Formula; System; Functional; Remark; Result
H3O⁺-assisted hydrolysis of ZrF3–OZr(OH)3 (a cluster mimicking ZrO2) at the Zr–O bond in water; hydrolytic pathway, 1 M etchant, 3 added explicit waters; ωB97M-V/C-PCM//B3LYP-D4; "this method missed its lab check; includes the metal's uptake of water; the metal may hold too few waters; forms with a further bridge, which can be much lower, were left out"; Gibbs energy of the reactant complex relative to the separated reactants (25 °C) -166.4 kJ/mol
HF2⁻-mediated Si–O bond scission in aqueous Si(C2H5)(CH3)2-OSiH3 (a molecular model of a silylated oxide or low-dielectric-constant film); 1 M etchant, 3 more waters treated explicitly, associative channel; ωB97M-V/SMD//B3LYP-D4; this method missed its lab check; "Gibbs energy of the reactant complex relative to the separated reactants (25 °C) 26.0 kJ/mol; Gibbs energy of the first transition state relative to the separated reactants (Si-F forms, 25 °C) 86.1 kJ/mol; Gibbs energy of the intermediate relative to the separated reactants (adduct, 25 °C) 76.6 kJ/mol; Gibbs energy of the second transition state relative to the separated reactants (Si-O breaks and H transfer, 25 °C) 79.4 kJ/mol; Gibbs energy of the product complex relative to the separated reactants (25 °C) 25.1 kJ/mol"
Si–N bond scission by aqueous HF/H3PO4 in the SiN_x model cluster Si(NH2)F2-NHSiH3; associative reaction path, 1 M etchant as a preformed complex, 3 added explicit waters; PBE0-D3(BJ)/SMD//B3LYP-D4; this method missed its lab check; "Gibbs energy of the reactant complex relative to the separated reactants (25 °C) 25.0 kJ/mol; Gibbs energy of the first intermediate relative to the separated reactants (adduct, 25 °C) -38.1 kJ/mol; Gibbs energy of the second transition state relative to the separated reactants (Si-F forms and 2 H transfers, 25 °C) 6.3 kJ/mol; Gibbs energy of the second intermediate relative to the separated reactants (adduct, 25 °C) -28.0 kJ/mol; Gibbs energy of the third transition state relative to the separated reactants (2 H transfers, 25 °C) -28.0 kJ/mol; Gibbs energy of the third intermediate relative to the separated reactants (adduct, 25 °C) -94.2 kJ/mol"
aqueous cleavage of the Ga-O bond of Ga(OH)2(H2O)-OZn(OH)(H2O)2 (a cluster model of an oxide of In, Ga, Zn or Sn, such as IGZO or ITO) by oxalic acid; 3 additional explicit H₂O, etchant at 1 mol L⁻¹, path starting with binding of the new group at the metal center; r2SCAN-D4/SMD//B3LYP-D4; "this method missed its lab check; includes the metal's uptake of water; the metal may hold too few waters; forms with a further bridge, which can be much lower, were left out"; "Gibbs energy of the reactant complex relative to the separated reactants (25 °C) -70.5 kJ/mol; Gibbs energy of the first transition state relative to the separated reactants (Ga-O forms, 25 °C) -34.3 kJ/mol; Gibbs energy of the second intermediate relative to the separated reactants (with the bond whole and a new group other than water on the metal, 25 °C) -93.2 kJ/mol; Gibbs energy of the third transition state relative to the separated reactants (Ga-O breaks and H transfer, 25 °C) -39.7 kJ/mol; Gibbs energy of the product complex relative to the separated reactants (25 °C) -74.0 kJ/mol"
aqueous-phase hydrolysis of the Mo-O linkage by water in the MoO2(OH)-OMoO2OH cluster representing MoO3; hydrolytic cleavage in neat water with 3 additional explicit waters; ωB97M-V/C-PCM//B3LYP-D4; "this method missed its lab check; includes the metal's uptake of water; the metal may hold too few waters; forms with a further bridge, which can be much lower, were left out"; "Gibbs energy of the reactant complex relative to the separated reactants (25 °C) -28.4 kJ/mol; Gibbs energy of the product complex relative to the separated reactants (25 °C) 8.0 kJ/mol"
aqueous-phase scission of the tantalum–oxygen bond in TaO(OH)2-OTaO(OH)2 (a molecular model for Ta2O5) by the F⁻ ion; 4 additional explicit H₂O, etchant at 1 mol L⁻¹, path starting with binding of the new group at the metal center; r2SCAN-D4/SMD//B3LYP-D4; "this method missed its lab check; includes the metal's uptake of water; the metal may hold too few waters; forms with a further bridge, which can be much lower, were left out"; "Gibbs energy of the reactant complex relative to the separated reactants (25 °C) -93.3 kJ/mol; Gibbs energy of the first transition state relative to the separated reactants (Ta-F forms, 25 °C) -70.5 kJ/mol; Gibbs energy of the first intermediate relative to the separated reactants (with the bond whole and a new group other than water on the metal, 25 °C) -126.6 kJ/mol; Gibbs energy of the second transition state relative to the separated reactants (2 H transfers, 25 °C) -83.4 kJ/mol; Gibbs energy of the second intermediate relative to the separated reactants (with the bond whole and a new group other than water on the metal, 25 °C) -112.8 kJ/mol; Gibbs energy of the third transition state relative to the separated reactants (Ta-O breaks, 25 °C) -71.2 kJ/mol"
H2PO4⁻-mediated Ta–O bond scission in the Ta2O5 model cluster TaO(OH)2-OTaO(OH)2 in water; 3 additional explicit H₂O, etchant at 1 mol L⁻¹, path starting with binding of the new group at the metal center; ωB97M-V/SMD//B3LYP-D4; "this method missed its lab check; includes the metal's uptake of water; the metal may hold too few waters; forms with a further bridge, which can be much lower, were left out"; "Gibbs energy of the reactant complex relative to the separated reactants (25 °C) -82.7 kJ/mol; Gibbs energy of the first transition state relative to the separated reactants (Ta-O forms, 25 °C) -68.3 kJ/mol; Gibbs energy of the first intermediate relative to the separated reactants (with the bond whole and a new group other than water on the metal, 25 °C) -119.7 kJ/mol; Gibbs energy of the second transition state relative to the separated reactants (H transfer, 25 °C) -96.9 kJ/mol; Gibbs energy of the second intermediate relative to the separated reactants (with the bond whole and a new group other than water on the metal, 25 °C) -102.7 kJ/mol; Gibbs energy of the third transition state relative to the separated reactants (Ta-O breaks, 25 °C) -66.3 kJ/mol"
aqueous oxidation of the Ge-Ge bond of Ge(OGeH3)2(GeH3)-GeH3 (a cluster model of germanium under its native oxide) by H2O2; multistep oxidation in 1 M etchant with 3 extra explicit solvent waters; LC-ωPBE-D3(BJ)/SMD//B3LYP-D4; this method missed its lab check; "Gibbs energy of the reactant complex relative to the separated reactants (25 °C) 19.2 kJ/mol; Gibbs energy of the intermediate relative to the separated reactants (adduct, 25 °C) 88.6 kJ/mol; Gibbs energy of the second transition state relative to the separated reactants (Ge-O forms, Ge-Ge breaks and O-O breaks, 25 °C) 150.6 kJ/mol; Gibbs energy of the product complex relative to the separated reactants (25 °C) -364.1 kJ/mol"
aqueous cleavage of the Si-N bond of the silicon oxynitride cluster model Si(OSiH3)2(NH2)-NHSiH3 by F⁻ with NH4⁺; associative reaction path, 1 M etchant as a preformed complex, 3 added explicit waters; PBE0-D3(BJ)/SMD//B3LYP-D4; this method missed its lab check; "Gibbs energy of the reactant complex relative to the separated reactants (25 °C) 23.7 kJ/mol; Gibbs energy of the first transition state relative to the separated reactants (Si-F forms, 25 °C) 42.0 kJ/mol; Gibbs energy of the first intermediate relative to the separated reactants (adduct, 25 °C) 24.2 kJ/mol; Gibbs energy of the second transition state relative to the separated reactants (H transfer, 25 °C) 23.1 kJ/mol; Gibbs energy of the second intermediate relative to the separated reactants (adduct, 25 °C) 8.9 kJ/mol; Gibbs energy of the third transition state relative to the separated reactants (Si-O forms, 25 °C) 47.7 kJ/mol"
aqueous-phase hydrolysis of the Y-O linkage by water in the YCl2(H2O)-OY(OH)2(H2O) cluster representing Y2O3; hydrolytic cleavage in neat water with 3 additional explicit waters; r2SCAN-D4/SMD//B3LYP-D4; "this method missed its lab check; includes the metal's uptake of water; the metal may hold too few waters; forms with a further bridge, which can be much lower, were left out"; Gibbs energy of the reactant complex relative to the separated reactants (25 °C) -105.1 kJ/mol
the aqueous cleavage of the Si-H bond of Si(OH)-H on an edge of a ten-atom cage cut from silicon and capped with H, as on a (100) face (a cluster model of silicon) by NH2O⁻; 3 further explicit waters, etchant at 1 mol/L, associative path; r2SCAN-D4/SMD//B3LYP-D4; this method missed its lab check; "Gibbs energy of the reactant complex relative to the separated reactants (25 °C) -24.7 kJ/mol; Gibbs energy of the first transition state relative to the separated reactants (Si-O forms and H transfer, 25 °C) 13.5 kJ/mol; Gibbs energy of the intermediate relative to the separated reactants (adduct, 25 °C) -13.0 kJ/mol; Gibbs energy of the second transition state relative to the separated reactants (Si-H breaks and 2 H transfers, 25 °C) 23.0 kJ/mol; Gibbs energy of the product complex relative to the separated reactants (25 °C) -96.5 kJ/mol"
aqueous cleavage of the Si-O bond of Si(C(CH3)3)(CH3)2-OSiH3 (a cluster model of a silylated oxide or low-k film) by HF; 1 M etchant, +3 explicit H2O, direct reaction, no adduct formed; ωB97M-V/SMD//B3LYP-D4; this method missed its lab check; "Gibbs energy of the reactant complex relative to the separated reactants (25 °C) 25.5 kJ/mol; Gibbs energy of the transition state relative to the separated reactants (Si-F forms, Si-O breaks and 4 H transfers, 25 °C) 118.4 kJ/mol; Gibbs energy of the product complex relative to the separated reactants (25 °C) 11.5 kJ/mol"
aqueous cleavage of the Si-O bond of Si(OSi(OH)3)F2-OSi(OH)3 (a cluster model of SiO2) by H3PO4; 1 M etchant, 3 more waters treated explicitly, associative channel; r2SCAN-D4/SMD//B3LYP-D4; this method missed its lab check; "Gibbs energy of the reactant complex relative to the separated reactants (25 °C) 5.1 kJ/mol; Gibbs energy of the intermediate relative to the separated reactants (adduct, 25 °C) 3.4 kJ/mol"
aqueous Si-C bond breaking with water as the reactant (Si(OH)3-CH2Si(OH)3 cluster for SiC or SiCO); neat H₂O, associative path, 3 added explicit H₂O; ωB97M-V/C-PCM//B3LYP-D4; this method missed its lab check; "Gibbs energy of the reactant complex relative to the separated reactants (25 °C) 8.8 kJ/mol; Gibbs energy of the intermediate relative to the separated reactants (adduct, 25 °C) 110.0 kJ/mol; Gibbs energy of the second transition state relative to the separated reactants (Si-C breaks and 3 H transfers, 25 °C) 176.7 kJ/mol; Gibbs energy of the product complex relative to the separated reactants (25 °C) -78.3 kJ/mol"
the aqueous cleavage of the Si-H bond of Si(CH3)3-H (a cluster model of hydrogen-rich SiC or SiCO) by HF; 3 further explicit waters, etchant at 1 mol/L, direct path with no adduct; LC-ωPBE-D3(BJ)/SMD//B3LYP-D4; this method missed its lab check; "Gibbs energy of the reactant complex relative to the separated reactants (25 °C) 24.6 kJ/mol; Gibbs energy of the transition state relative to the separated reactants (Si-F forms, Si-H breaks and 4 H transfers, 25 °C) 131.3 kJ/mol; Gibbs energy of the product complex relative to the separated reactants (25 °C) -71.9 kJ/mol"
aqueous oxidation of the Si-Si bond of SiH2(NH2)-SiH3 (a cluster model of silicon-rich nitride) by H2O2; multistep oxidation in 1 M etchant with 3 extra explicit solvent waters; r2SCAN-D4/SMD//B3LYP-D4; this method missed its lab check; "Gibbs energy of the reactant complex relative to the separated reactants (25 °C) 14.2 kJ/mol; Gibbs energy of the first intermediate relative to the separated reactants (with the bond whole, 25 °C) 41.3 kJ/mol; Gibbs energy of the second transition state relative to the separated reactants (Si-O forms and Si-O breaks, 25 °C) 53.1 kJ/mol; Gibbs energy of the second intermediate relative to the separated reactants (adduct, 25 °C) -21.6 kJ/mol; Gibbs energy of the third transition state relative to the separated reactants (2 Si-O bonds form, Si-Si breaks and O-O breaks, 25 °C) 0.0 kJ/mol; Gibbs energy of the product complex relative to the separated reactants (25 °C) -538.1 kJ/mol"
the aqueous cleavage of the Sn-O bond of Sn(OH)3-OSn(OH)3 (a cluster model of SnO2) by HF; 6 further explicit waters, etchant at 1 mol/L, a path on which the metal first binds the new group; ωB97M-V/SMD//B3LYP-D4; "this method missed its lab check; includes the metal's uptake of water; the metal may hold too few waters; forms with a further bridge, which can be much lower, were left out"; "Gibbs energy of the reactant complex relative to the separated reactants (25 °C) -117.9 kJ/mol; Gibbs energy of the first transition state relative to the separated reactants (Sn-F forms and 2 H transfers, 25 °C) -76.5 kJ/mol; Gibbs energy of the first intermediate relative to the separated reactants (with the bond whole and a new group other than water on the metal, 25 °C) -145.7 kJ/mol; Gibbs energy of the second intermediate relative to the separated reactants (with the bond whole and a new group other than water on the metal, 25 °C) -92.6 kJ/mol; Gibbs energy of the product complex relative to the separated reactants (25 °C) -120.8 kJ/mol"
Si-N bond scission by aqueous H3PO4 in Si(NH2)3-NH2 (a model cluster for Si3N4); without additional explicit water molecules, etchant 1 mol L⁻¹, associative route; r2SCAN-D4/SMD//B3LYP-D4; this method missed its lab check; "Gibbs energy of the reactant complex relative to the separated reactants (25 °C) -43.9 kJ/mol; Gibbs energy of the first transition state relative to the separated reactants (Si-O forms and H transfer, 25 °C) -20.5 kJ/mol; Gibbs energy of the intermediate relative to the separated reactants (adduct, 25 °C) -104.4 kJ/mol; Gibbs energy of the second transition state relative to the separated reactants (Si-N breaks, 25 °C) -67.0 kJ/mol; Gibbs energy of the product complex relative to the separated reactants (25 °C) -120.7 kJ/mol"
aqueous-phase silicon–nitrogen bond hydrolysis assisted by H3PO4 in silicon nitride modeled as the Si(OH)3-NHSiF3 cluster; 1 M etchant, 3 more waters treated explicitly, associative channel; r2SCAN-D4/SMD//B3LYP-D4; this method missed its lab check; "Gibbs energy of the reactant complex relative to the separated reactants (25 °C) 7.8 kJ/mol; Gibbs energy of the first transition state relative to the separated reactants (Si-O forms and H transfer, 25 °C) 64.4 kJ/mol; Gibbs energy of the first intermediate relative to the separated reactants (adduct, 25 °C) 49.5 kJ/mol; Gibbs energy of the second intermediate relative to the separated reactants (adduct, 25 °C) 39.4 kJ/mol; Gibbs energy of the product complex relative to the separated reactants (25 °C) -13.2 kJ/mol"
OH⁻-mediated Ti–O bond scission in the TiO2 model cluster TiF3-OTi(OH)3 in water; hydrolytic pathway, 1 M etchant, 3 added explicit waters; PBE0-D3(BJ)/SMD//B3LYP-D4; "this method missed its lab check; includes the metal's uptake of water; the metal may hold too few waters; forms with a further bridge, which can be much lower, were left out"; "Gibbs energy of the reactant complex relative to the separated reactants (25 °C) -78.1 kJ/mol; Gibbs energy of the product complex relative to the separated reactants (25 °C) -51.4 kJ/mol"
aqueous cleavage of the Si-O bond of SiF-O at a corner of the cage Si4O6, whose other corners bear H (a cluster model of SiO2) by water (helped by H3PO4); 1 M etchant, 3 more waters treated explicitly, associative channel; ωB97M-V/SMD//B3LYP-D4; this method missed its lab check; "Gibbs energy of the reactant complex relative to the separated reactants (25 °C) 24.0 kJ/mol; Gibbs energy of the first transition state relative to the separated reactants (Si-O forms, 25 °C) 34.0 kJ/mol; Gibbs energy of the first intermediate relative to the separated reactants (adduct, 25 °C) 24.3 kJ/mol; Gibbs energy of the second transition state relative to the separated reactants (2 H transfers, 25 °C) 40.5 kJ/mol; Gibbs energy of the second intermediate relative to the separated reactants (adduct, 25 °C) 27.9 kJ/mol; Gibbs energy of the third transition state relative to the separated reactants (Si-O breaks and H transfer, 25 °C) 30.0 kJ/mol"
H3PO4-mediated Si–O bond scission in the SiO2 model cluster Si(OH)3-OSiH3 in water; 1 additional explicit water molecule(s), etchant 1 mol/L, associative pathway; PBE0-D3(BJ)/SMD//B3LYP-D4; this method missed its lab check; "Gibbs energy of the reactant complex relative to the separated reactants (25 °C) 8.0 kJ/mol; Gibbs energy of the first transition state relative to the separated reactants (Si-O forms, 25 °C) 43.3 kJ/mol; Gibbs energy of the first intermediate relative to the separated reactants (adduct, 25 °C) 39.2 kJ/mol; Gibbs energy of the second transition state relative to the separated reactants (H transfer, 25 °C) 71.1 kJ/mol; Gibbs energy of the second intermediate relative to the separated reactants (adduct, 25 °C) 57.4 kJ/mol; Gibbs energy of the third transition state relative to the separated reactants (Si-O breaks, 25 °C) 63.8 kJ/mol"
Si–Ge oxidation by HO2⁻(aq) in SiGe modeled as the Si(OH)3-Ge(GeH3)3 cluster; multistep oxidation in 1 M etchant with 3 extra explicit solvent waters; PBE0-D3(BJ)/SMD//B3LYP-D4; "this method missed its lab check; a structure keeps a stray imaginary mode"; Gibbs energy of the reactant complex relative to the separated reactants (25 °C) -22.6 kJ/mol
etch reaction of SiHF2-SiH3 with NH4⁺/F⁻ (silicon cluster model, Si-Si bond breaking, aqueous); associative reaction path, 1 M etchant as a preformed complex, 3 added explicit waters; ωB97M-V/SMD//B3LYP-D4; this method missed its lab check; "Gibbs energy of the reactant complex relative to the separated reactants (25 °C) 21.5 kJ/mol; Gibbs energy of the first transition state relative to the separated reactants (Si-F forms and Si-O forms, 25 °C) 51.5 kJ/mol; Gibbs energy of the first intermediate relative to the separated reactants (adduct, 25 °C) 12.0 kJ/mol; Gibbs energy of the second transition state relative to the separated reactants (Si-Si breaks, 25 °C) 52.4 kJ/mol; Gibbs energy of the second intermediate relative to the separated reactants (with the bond broken and a new group on the center, 25 °C) 34.4 kJ/mol; Gibbs energy of the product complex relative to the separated reactants (25 °C) -138.8 kJ/mol"
the aqueous cleavage of the Si-N bond of Si(OH)3-NHSiH3 (a cluster model of silicon nitride) by water; 1 further explicit water, in pure water, associative path; r2SCAN-D4/SMD//B3LYP-D4; this method missed its lab check; "Gibbs energy of the reactant complex relative to the separated reactants (25 °C) 8.3 kJ/mol; Gibbs energy of the first transition state relative to the separated reactants (Si-O forms and 2 H transfers, 25 °C) 80.8 kJ/mol; Gibbs energy of the intermediate relative to the separated reactants (adduct, 25 °C) 21.5 kJ/mol; Gibbs energy of the product complex relative to the separated reactants (25 °C) -23.8 kJ/mol"
the aqueous cleavage of the Ti-O bond of Ti(OH)F2-OTi(OH)3 (a cluster model of TiO2) by HF; 3 further explicit waters, etchant at 1 mol/L, a path on which the metal first binds the new group; r2SCAN-D4/SMD//B3LYP-D4; "this method missed its lab check; includes the metal's uptake of water; the metal may hold too few waters; forms with a further bridge, which can be much lower, were left out"; "Gibbs energy of the reactant complex relative to the separated reactants (25 °C) -27.3 kJ/mol; Gibbs energy of the first transition state relative to the separated reactants (Ti-F forms and H transfer, 25 °C) 2.1 kJ/mol; Gibbs energy of the intermediate relative to the separated reactants (with the bond whole and a new group other than water on the metal, 25 °C) -63.3 kJ/mol; Gibbs energy of the product complex relative to the separated reactants (25 °C) -33.8 kJ/mol"
the aqueous cleavage of the Hf-N bond of Hf(OH)3-NHHf(OH)3 (a cluster model of the oxidised surface of a nitride of Hf) by water; 3 further explicit waters, in pure water, hydrolysis; PBE0-D3(BJ)/SMD//B3LYP-D4; "this method missed its lab check; includes the metal's uptake of water; the metal may hold too few waters; forms with a further bridge, which can be much lower, were left out"; "Gibbs energy of the reactant complex relative to the separated reactants (25 °C) -149.0 kJ/mol; Gibbs energy of the transition state relative to the separated reactants (Hf-N breaks, 25 °C) -87.3 kJ/mol; Gibbs energy of the product complex relative to the separated reactants (25 °C) -183.1 kJ/mol"
HCl-mediated In–P bond scission in the InP model cluster In(OH)2(H2O)-PH2 in water; 3 more waters included explicitly, 1 mol dm⁻³ etchant with its components already associated, metal first takes up the new ligand; ωB97M-V/C-PCM//B3LYP-D4; "this method missed its lab check; includes the metal's uptake of water; the metal may hold too few waters"; "Gibbs energy of the reactant complex relative to the separated reactants (25 °C) -69.0 kJ/mol; Gibbs energy of the first transition state relative to the separated reactants (In-Cl forms and In-O breaks, 25 °C) -66.7 kJ/mol"
aqueous-phase hydrolysis of the Si-N linkage by water in the SiF3-NHCH3 cluster representing SiCN; neat H₂O, associative path, 3 added explicit H₂O; PBE0-D3(BJ)/SMD//B3LYP-D4; this method missed its lab check; "Gibbs energy of the reactant complex relative to the separated reactants (25 °C) 22.9 kJ/mol; Gibbs energy of the first intermediate relative to the separated reactants (adduct, 25 °C) 10.1 kJ/mol; Gibbs energy of the second intermediate relative to the separated reactants (adduct, 25 °C) 13.2 kJ/mol; Gibbs energy of the third intermediate relative to the separated reactants (adduct, 25 °C) -54.3 kJ/mol; Gibbs energy of the fourth transition state relative to the separated reactants (Si-N breaks, 25 °C) -4.4 kJ/mol; Gibbs energy of the product complex relative to the separated reactants (25 °C) -91.5 kJ/mol"
aqueous cleavage of the Ge-Si bond of Ge(OH)2-Si on an edge of a ten-atom cage cut from silicon and capped with H, as on a (100) face, with Si elsewhere (a cluster model of SiGe) by HF; 1 M etchant, 3 more waters treated explicitly, associative channel; r2SCAN-D4/SMD//B3LYP-D4; this method missed its lab check; "Gibbs energy of the reactant complex relative to the separated reactants (25 °C) 10.5 kJ/mol; Gibbs energy of the first transition state relative to the separated reactants (Ge-F forms, 25 °C) 55.4 kJ/mol; Gibbs energy of the first intermediate relative to the separated reactants (adduct, 25 °C) 48.6 kJ/mol; Gibbs energy of the second intermediate relative to the separated reactants (with the bond broken and a new group on the center, 25 °C) 116.2 kJ/mol; Gibbs energy of the third transition state relative to the separated reactants (2 H transfers, 25 °C) 107.6 kJ/mol; Gibbs energy of the product complex relative to the separated reactants (25 °C) 6.5 kJ/mol"
the aqueous cleavage of the Si-H bond of Si(SiH3)3-H (a cluster model of silicon) by OH⁻; 6 further explicit waters, etchant at 1 mol/L, associative path; ωB97M-V/SMD//B3LYP-D4; this method missed its lab check; "Gibbs energy of the reactant complex relative to the separated reactants (25 °C) 26.6 kJ/mol; Gibbs energy of the first transition state relative to the separated reactants (Si-O forms, 25 °C) 51.5 kJ/mol; Gibbs energy of the intermediate relative to the separated reactants (adduct, 25 °C) 35.3 kJ/mol; Gibbs energy of the second transition state relative to the separated reactants (Si-H breaks and H transfer, 25 °C) 78.8 kJ/mol; Gibbs energy of the product complex relative to the separated reactants (25 °C) -52.1 kJ/mol"
aqueous-phase reaction Ga(OH)2(H2O)-NHGa(OH)2(H2O) + H2O2 breaking the Ga-N bond but not the O-O bond of H2O2 (cluster model of GaN); 3 additional explicit H₂O, etchant at 1 mol L⁻¹, path starting with binding of the new group at the metal center; LC-ωPBE-D3(BJ)/SMD//B3LYP-D4; "this method missed its lab check; includes the metal's uptake of water; the metal may hold too few waters; forms with a further bridge, which can be much lower, were left out"; "Gibbs energy of the reactant complex relative to the separated reactants (25 °C) -8.7 kJ/mol; Gibbs energy of the intermediate relative to the separated reactants (with the bond whole and a new group other than water on the metal, 25 °C) -0.4 kJ/mol; Gibbs energy of the product complex relative to the separated reactants (25 °C) -7.8 kJ/mol"